1. m-HfO2, Hf-site Sr neighboring Hf-site Zr, charge -2, atom: Zr with 7 O at 1.94 to 2.29 Å, part of the defect: HSE06 ΔSCF on r2SCAN geometries (remark: such values missed their lab check, which had only other elements) Zr 3d BE shift referenced to the zirconium-on-hafnium defect with charge 0 -0.65 eV
2. amorphous SiO2 capped with amorphous Hf0.5Zr0.5O2, Zr atom (bonded to 5 O at 1.97 to 2.81 Å; 3.9 Å from the defect's centre; 2.3 Å into the amorphous Hf0.5Zr0.5O2 from the interface) at an O vacancy (charge -2; 5.6 Å into the amorphous Hf0.5Zr0.5O2 from the interface) in a stack: r2SCAN ΔSCF on HSE06 geometries (remark: atoms' shifts narrowly missed their lab check; one small model of the interface; includes a wider rearrangement of the stack) XPS binding-energy shift of Zr 3d from the same atom's defect-free value -2.04 eV
3. ordered Hf0.5Zr0.5O2 (#7), O-site F neighboring Hf-site Y, polar orthorhombic phase, Hf and Zr in alternate (001) planes, charge -2, on the O site with 2 Zr at 2.04 to 2.16 Å and 1 Hf at 2.13 Å, atom: Zr with 6 O at 2.09 to 2.53 Å and 1 F at 2.18 Å, 2.2 Å from the defect: HSE06 ΔSCF on r2SCAN geometries (remark: such values missed their lab check, which had only other elements) Zr 3d XPS chemical shift relative to the defect-free host -2.28 eV
4. wurtzite AlN, Al-site Ge neighboring Al-site Zr, charge 0, atom: Zr with 4 N at 2.01 to 2.14 Å, part of the defect: PBEsol ΔSCF on r2SCAN geometries (remark: such values missed their lab check, which had only other elements) Zr 3d BE shift referenced to the zirconium-on-aluminum defect with charge +1 -0.95 eV